4H-SiC (P63mc), Bi migration by the vacancy mechanism, path: the lowest for long-range travel within one plane, on Si's site, paired with a vacancy of Si, charge +1; DFT-HSE06 (remark: a rival form or path lies close; the supercell may bias an open shell's anisotropy; not checked against measurements); strain derivative of the migration barrier for biaxial strain in the (001) plane (tensile positive) -336 meV/%; minimum strain derivative of the migration barrier over orientations, uniaxial stress along [100] (tensile strain positive) -204 meV/%; maximum strain derivative of the migration barrier over orientations, uniaxial stress along [100] (tensile strain positive) -23 meV/%